formula & space group & functional & volume [Å3/atom] \\
\hline
orthorhombic Bi1 Ir1 Te1 & Pca2$_1$ & PET-MAD-S 1.6 (machine-learned potential) & 23.7 \\
tetragonal Cd1 Hg1 Mg1 Se4 Zn1 & I$\bar{4}$ & rev-vdW-DF2 & 27.6 \\
tetragonal Ge2 Hf2 S1 Se1 & P4mm & LDA & 17.2 \\
rhombohedral As1 Cs1 S1 Te1 & R3m & GGA-PBEsol & 29.4 \\